First-principles data

tetragonal As2Co2La [I4/mmm], non-spin-polarized; r2SCAN; bulk modulus B: 116 GPa
TbRh2CuB2 [Cmmm]; r2SCAN; mass per unit volume: 9.77 g/cc; formation energy ΔE_cp relative to the most competing phases: 136 meV per atom; Fermi-level density of states: 0.46 per eV per atom
Ca3Al2P4 [C2/c]; r²SCAN+rVV10; cell volume per atom: 22.1 Å3/atom
Ba5Te4Se [I4/m]; r²SCAN+rVV10; bulk modulus (K): 34 GPa; shear modulus: 19 GPa; E: 49 GPa
tetragonal La2MgO4 [I4/mmm]; HSE06; theoretical min. direct gap: 4.46 eV
orthorhombic LiNbO3 (LN) [Cmcm]; a learned potential, which relaxed it where DFT didn't; volume V from ML-potential-only geometry optimization: 11.40 Å3/atom; MLFF formation energy at the MLFF-optimized geometry: -2.749 eV/atom; MLIP hull distance at the MLIP-optimized geometry: 50 meV per atom
monoclinic Mo2PbS6Sn [Pc]; r²SCAN+rVV10; cell volume per atom: 21.3 Å3/atom
tetragonal Cu2FeK3O4 [P42/n]; r2SCAN; net magnetic moment μ: 0.00 μB/atom
Sc2ZrS5 [C2/m]; HSE06; theoretical min. direct gap: 2.15 eV
rhombohedral Cu2KP [R-3m]; HSE06; theoretical min. direct gap: 2.18 eV; mass per unit volume: 3.16 g/cc; formation energy ΔE_cp relative to the most competing phases: 19 meV per atom
tetragonal Ra4Se2Sn [I41/amd]; r2SCAN; theoretical E_gap: 0.27 eV
Pd3Br2Cl4 [C2/m]; r2SCAN; net magnetic moment μ: 0.00 μB/atom
CuCoMnF6 [P1]; r²SCAN+U; enthalpy of formation: -2.39 eV/atom
triclinic FeLi3NbO5 [P-1]; r²SCAN+U; mass per unit volume: 4.35 g/cc; formation energy ΔE_cp relative to the most competing phases: 41 meV per atom
cubic AuBr6Cs2Lu [Fm-3m]; HSE06; net magnetic moment μ: 0.00 μB/atom
trigonal Ag15Co2O3 [P-3m1]; r2SCAN; mass per unit volume: 9.78 g/cc; formation energy ΔE_cp relative to the most competing phases: 68 meV per atom; crystal binding energy relative to isolated atoms: 3.32 eV/atom; Fermi-level density of states: 0.27 per eV per atom
tetragonal CrF6Nb [I4/mmm]; r²SCAN+U; net magnetic moment μ: 0.00 μB/atom
orthorhombic lithium ditellurite; r2SCAN; mass per unit volume: 4.47 g/cc; formation energy ΔE_cp relative to the most competing phases: -4 meV per atom; crystal binding energy relative to isolated atoms: 3.97 eV/atom
K2CdSn [Cmcm]; derived from HSE06 under pressure (with r²SCAN's cells and pressures); magnitude of the band gap volume deformation potential (HSE06): 0.75 eV
monoclinic CuF4Li [P21/c]; r2SCAN; mass per unit volume: 3.96 g/cc; formation energy ΔE_cp relative to the most competing phases: -7 meV per atom; crystal binding energy relative to isolated atoms: 3.69 eV/atom
tetragonal CsHfLaO4 [P4/nmm]; r2SCAN; cell volume per atom: 17.4 Å3/atom
Ba2LuTaO6 [Fm-3m]; an optimally tuned hybrid (PBE-based); short-range HFX fraction α_SR (tuned): 24.3 %; spread of the Wannier function used for tuning: 1.46 Å²
trigonal CaCl2 (calcium dichloride) [P-3m1]; vdW-DF3-opt2; enthalpy of formation: -2.62 eV/atom [measured: CaCl2 (Pnnm): formation enthalpy = -795.4 kJ/mol (298 K)]
trigonal Cl3NaV [P312]; r²SCAN+U; cell volume per atom: 22.5 Å3/atom